Calculated properties

[binary-encounter-Bethe (BEB) theory on Hartree-Fock orbitals with an ωB97M-V threshold] gaseous MgCl(NiPr2), name: chloro(diisopropylamido)magnesium (remark: not checked against measurements): incident electron energy at maximum ionization cross section = 72 eV
[optB88-vdW//rev-vdW-DF2] the reaction SiH3CH3* → SiH2CH3* + H* on Si-terminated MnP-type RhSi(011) (axes b < a < c) precovered with 8.8 Cl per nm², 1.58 nm² cell (remark: the same calculation in rev-vdW-DF2 missed its lab check on clean surfaces' barriers): transition-state energy relative to the separately adsorbed products = 0.92 eV, TS energy vs. gas-phase reactant = -0.05 eV
[optB88-vdW//rev-vdW-DF2] the reaction cyclo[CH(SiI2)CHCHCHCH]* → cyclo[CH(SiI)CHCHCHCH]* + I* on Si-terminated C49-TiSi2(021) (axes a < c < b) (remark: not checked against measurements): ΔE_rxn (species adsorbed separately) = -1.03 eV
[r2SCAN with half a core hole] amorphous phase of In-Ga-Zn-O with 1:4:1 cation stoichiometry, O atom (neighbours Ga at 1.85 Å (which has 4 O), Ga at 1.87 Å (4 O), Ga at 1.91 Å (5 O); 2.41 Å from the defect) at an O vacancy (charge +2; the missing O was bonded to 1 In and 3 Ga; nearest metals Ga at 2.1 Å, Ga at 2.2 Å, Ga at 2.3 Å, In at 2.5 Å and Ga at 3.1 Å), 1 eV broadening, energy scale calibrated to ZnO's measured peak (remark: not checked against measurements; a learned potential made the glass; includes a lasting rearrangement of the glass): X-ray absorption cross-section σ at O K-edge peak 1 of 2 = 1.04 Mb, O K-edge absorption cross section at the 2nd of 2 peaks = 1.16 Mb
[HSE06] Re on Mo's site beside O on Se's site in free-standing monolayer 2H-MoSe2 (remark: a hybrid suits the metal reservoir poorly; a lower bound, as the guest's own compounds aren't counted; not checked against measurements): ΔEf(D⁰) for Mo-rich growth, with hcp Re and O2 gas as the Re and O reservoirs = -0.47 eV, ΔEf(D⁰) for Se-rich growth, with hcp Re and O2 gas as the Re and O reservoirs = -1.63 eV
[r2SCAN+rVV10] GaSb, Pt_Ga (remark: the spin is unsure): number of singly occupied orbitals in the 0 charge state = 1, number of singly occupied orbitals in the -1 charge state = 0.0, number of singly occupied orbitals in the -2 charge state = 1, Pt local moment for q = 0 (PAW sphere) = 0.25 μ_B, Pt local moment for q = -2 (PAW sphere) = 0.23 μ_B
[rev-vdW-DF2//r2SCAN+rVV10] Sn(NMe2)4 adsorbed on fluorinated rutile SnO2(110), with 4.7 terminal F and 4.7 bridging F per nm², coverage 0.78 per nm², intact (remark: not checked against measurements; its spin isn't that in which it was relaxed; the gap nearly closes, so it's sensitive to the cell and method; depends on the slab's thickness; at best metastable, as a reacted form is lower in r2SCAN+rVV10): energy of adsorption, negative when adsorption is favorable = -2.10 eV
[LAK on r2SCAN geometries] a-InZnO (In:Zn = 1:3), Zn atom (bonded to 4 O; 3.47 Å from the defect) at interstitial H (charge +1; as a hydroxyl; nearest metals Zn at 2.3 Å, Zn at 2.4 Å, Zn at 2.5 Å, Zn at 2.8 Å and In at 3.3 Å) (remark: such values missed their lab check; a learned potential made the glass; includes a lasting rearrangement of the glass): ⁶⁷Zn C_Q = 26.3 MHz
[r2SCAN+rVV10] short-circuited CoSi2/o-Hf0.5Zr0.5O2/CoSi2 heterostructure (polar Pca2_1 phase, Si-terminated electrodes, all layers (001)-oriented), 8 cation planes thick, ordered alloy, fluorite-type CoSi2 strained to fit the film, abrupt single-domain model, polarization counted from cubic fluorite, with 1/2 O removed and 1/2 F added for each outermost cation at its top interface, polarized away from the top interface, at the interface that the polarization points away from (remark: not checked against measurements; the electrode is strained by up to 5.1%): maximum height of the film's O atoms above its outermost cation plane = 1.20 Å
[RPBE on r2SCAN geometries] Ta4N5 in No. 87, Zr_Ta, rich limits set by the pure elements or spontaneous vacancies, ignoring other compounds (remark: not checked against measurements): dissolution energy of Zr from bulk Zr (Ta-rich) = -1.20 eV, dissolution energy of Zr from bulk Zr (N-rich) = -2.97 eV
[r2SCAN+rVV10] bare Cu(111) surface, Br atom (in BrGa; bonded to Ga) of reacted GaBr3 (split into BrGa (on Cu) and 2 × Br (on Cu)), coverage 1.14 per nm² (remark: other products may be lower): Br–Ga bond length = 2.26 Å, vertical position with respect to the top non-H surface atom prior to adsorption = 4.1 Å
[r2SCAN+rVV10] low-cristobalite SiO2(101) (single-silanol coverage: 4.9 nm⁻²), band of the bend of OH bonded to Si (mixed with the Si-O stretch of OH bonded to Si; motion of the slab's own bonds; the 3rd highest in wavenumber of 3 such; one mode per cell) at the reacting site before the step Mg-O-H* + HfCl4 → Mg-O-HfCl3* + HCl (earlier: MgCp2 binds at O-H and loses Cp as CpH, then H2O replaces the grafted group's Cp with OH, releasing CpH), 1.6 nm² cell (remark: other bonds also changed, which the equation doesn't show): relative contribution of the named vibration to the band = 45 %
[binary-encounter-Bethe (BEB) theory on G0W0 levels//ωB97X-D3(BJ)] gaseous LaMeCl2, name: dichloro(methyl)lanthanum (remark: not checked against measurements): maximum of the total ionization cross section σ_ion(E) for electron collisions = 16.7 Å², incident electron energy at maximum ionization cross section = 65 eV
[optB88-vdW//rev-vdW-DF2] Ir(C2H4)2Cp adsorbed on Ir(100) (remark: the same calculation in rev-vdW-DF2 missed its lab check on binding energies): adsorption free energy in the harmonic approximation at 200 °C and 10 Pa = -0.23 eV, adsorption free energy in the harmonic approximation at 300 °C and 10 Pa = 0.05 eV, adsorption free energy in the harmonic approximation at 400 °C and 10 Pa = 0.32 eV
[HSE06] Cl adatom at the Se surface of suspended single-layer Janus 2H-MoSSe (remark: a charge is only barely stable): favoured charge state q for EF in the middle of the gap = -1 e, maximum stable charge state = 1 e, lower limit of the stable charge-state range = -1 e
[r2SCAN+rVV10] pristine Pt(111) surface, reaction OH* → O* + H* (ligand's decomposition on a metal; following H2O → OH* + H), 1.07 nm² cell (remark: not checked against measurements; its electronic state is in doubt): ΔE_rxn = 0.22 eV, reaction energy to the product, at the best site found = -0.04 eV
[r2SCAN-D4//ωB97X-D3(BJ)] gas-phase protolysis MnCp2 + CH3OH → Mn(CH3O)Cp + CpH (remark: the same calculation in ωB97M-V missed its lab check on transition metals' reaction enthalpies; a ground state's spin is unsure): ΔH of reaction at 298 K = 35.6 kJ/mol
[r2SCAN] amorphous phase of In-Ga-Zn-O with 2:1:2 cation stoichiometry, O atom (bonded to 3 In and 1 Zn; 3.78 Å from the defect) at an O vacancy with one H 2.2 Å away (charge -1; as H on metal; the missing O was bonded to 1 In and 3 Zn; the metals nearest to the vacant site are Zn at 1.5 Å, In at 1.9 Å, Zn at 2.4 Å, Zn at 2.5 Å and Zn at 3.7 Å) (remark: not checked against measurements; a learned potential made the glass; metals trap two of the electrons, and in HSE06 such forms are almost never as stable as charge +1; without the cell's charged background, about 0.2 eV higher per unit of positive charge; with the core hole its sign may differ): ΔEB(O 1s, initial state) with respect to the pristine-film O average = -0.08 eV, initial-state chemical shift of the O 1s XPS binding energy from the same atom's defect-free value = -0.22 eV
[RPBE//rev-vdW-DF2] reaction Ni(CH2CHCH2)Cp(g) + 7/2 AlH3(N(CH3)3)(g) → NiAl3(s) + 1/2 AlCp(g) + 1/2 CpH(g) + 7/2 N(CH3)3(g) + C2H4(g) + 7/2 H2(g) + CH4(g) (remark: this method missed its lab check, putting depositions too far uphill): ΔE_elec of reaction = -3.65 eV, Gibbs reaction energy at 200 °C, all gases at 1 bar each = -6.90 eV, Gibbs reaction energy at 300 °C, all gases at 1 bar each = -7.57 eV, Gibbs reaction energy at 400 °C, all gases at 1 bar each = -8.25 eV
[PBEsol ΔSCF on r2SCAN+rVV10 geometries] pristine TiN(100), O atom (bonded to C, and to Ti of the surface) of intact adsorbed HCHO, coverage 0.86 per nm² (remark: not checked against measurements): BE(O 1s) + Φ(adsorbate-free surface) − BE(O 1s, O bonded to C in HCHO gas) = -6.06 eV
[HSE06 at r2SCAN's lattice] ZrSiO4 in No. 141, (P_Si + V_Zr) complex, charge -1, C1 symmetry, local vibrational mode: the 2nd highest of 3 found about its light atoms, mainly a stretch of Si-O, in a phonon gap (remark: its lab check passed, but had no case like this): harmonic frequency ω = 777 cm^-1
[PBEsol ΔSCF on r2SCAN+rVV10 geometries] bare (-111) surface of monoclinic ZrO2, C atom (bonded to 3 H and Ga; one of 2 alike) of intact adsorbed GaMe3, coverage 0.75 per nm² (remark: its lab check passed, but had no case like this): EB(C 1s) (adsorbate-free surface E_vac = 0, calibrated to one experimental line) = 288.62 eV
[r2SCAN] dangling O bond (one Si back-bond) in the near-interface region of SiO2 on Si(110), 5.7 Å into the amorphous SiO2 from interface 1, total charge 0, reaction: O-H + H′2 → O-H′ + HH′ (remark: one path at one site in one model; the same calculation in HSE06 missed its lab check): Ea (forward) = 2.73 eV, activation energy for the reverse reaction, Ea,r = 2.73 eV, ΔE = E_final − E_initial = 0.00 eV
[r2SCAN] RuSi in No. 221, under a constant hydrostatic tension of 2 GPa, in shear on (110) along [001], other stresses relaxed, stress and strain counted from the hydrostatic state: stiffness of the softest long-wavelength acoustic mode at a shear strain of 7% = 77.5 GPa, stiffness of the softest long-wavelength acoustic mode at a shear strain of 10.5% = 70.5 GPa
[r2SCAN] HfZrO4 in No. 7, (N_O + Sc_Hf) complex, polar orthorhombic phase, Hf and Zr in alternate (001) planes, charge +1, at a 3-fold site of O, C1 symmetry, local vibrational mode: the only one, mainly a stretch of O-N (remark: its lab check passed, but had no case like this): harmonic frequency ω = 958 cm^-1, harmonic frequency ω with nitrogen-15 substituted for the defect's nitrogen-14 atom = 941 cm^-1, harmonic frequency ω with an O atom 1.40 Å away from the defect's N labeled as ¹⁸O instead of ¹⁶O = 934 cm^-1
[HSE06 (partly with r2SCAN force constants) + T-matrix and Boltzmann transport] InAs, La_In, neutral, 1e20 defects/cm³ (remark: the same calculation in r2SCAN missed its lab check; from a small supercell, whose images affect the defect strongly): kL (T = 200 K) = 15.7 W/m·K, kL (T = 400 K) = 8.95 W/m·K, kL (T = 600 K) = 6.31 W/m·K
[TASK on r2SCAN+rVV10 geometries] Pd(001)/P4mm-PbZr0.5Ti0.5O3(001)/Pd(001) junction in short circuit, 17 cation planes thick, ending in PbO, ordered alloy, fcc Pd strained to fit the film, single domain (remark: the same calculation in HSE06 missed its lab check; an interface reacted): n-type Schottky barrier with polarisation pointing away from the interface = 2.09 eV, EC − EF at the interface that the polarisation points towards = 2.34 eV, hole SBH at the interface on the tail side of the polarization vector = 1.31 eV, Φp (P pointing toward the interface) = 1.06 eV
[harmonic transition-state theory on optB88-vdW//rev-vdW-DF2] reaction MoH2Cp2* → MoH2(Cp)* + (Cp)* on Si-terminated tetragonal MoSi2(112) precovered with 4.8 CH3 per nm², 1.65 nm² cell (remark: the same calculation in rev-vdW-DF2 missed its lab check on clean surfaces' barriers; the surface itself rearranges; the layer rearranges into a higher form than its reference, and a lower one may exist; DFT didn't follow the whole path; may be too fast, as any rise to the separated fragments isn't counted): lg(k_fwd/s⁻¹) at 200 °C = -15.2, lg(k_fwd/s⁻¹) at 300 °C = -10.3, lg(k_fwd/s⁻¹) at 400 °C = -6.9, log10 of the probability of reaction per impinging gas molecule at 300 °C, provided the layer does not block it = -22.6
[r2SCAN] V-substituted SiGe (F-43m, 1.56% V occupancy on the Ge site, 3.7×10²⁰ cm⁻³), ordered alloy, periodic array of neutral dopants, at the undoped r2SCAN lattice, no spin-orbit coupling (remark: the same calculation in HSE06 missed its lab check): theoretical dopant-induced band-gap change ΔEg between host-derived band edges = 0.062 eV
[PBEsol ΔSCF on r2SCAN+rVV10 geometries] bare Co(0001) surface, Si atom (bonded to 2 H and 2 I) of intact adsorbed SiH2I2, coverage 1.19 per nm² (remark: its lab check passed, but had no case like this; at best metastable, as a reacted form is lower): Si 2p3/2 binding energy (referenced to the Fermi level, calibrated to one measured line) = 100.66 eV
[B3LYP-D4/C-PCM] aqueous reaction Si(OH)3-OH + H3PO4 (Si-O bond cleavage), 1 further explicit water, etchant at 1 mol/L, associative path (remark: this method missed its lab check): Gibbs free energy rise ΔG (25 °C, between the two barrier-defining points of ωB97M-V) = 53.8 kJ/mol
[RPBE on r2SCAN geometries] InP in No. 216, P primary knock-on atom (PKA), bonded to 4 In, 144-atom cell at 0 K, kicked along [0.17 -1 0.01], 48° from pointing at a bonded neighbour, on a line that passes 1.7 Å from the In atom 4.6 Å ahead, one trajectory after a recoil of 15.7 eV (remark: not checked against measurements): E_stored (relaxed defect configuration) = 4.53 eV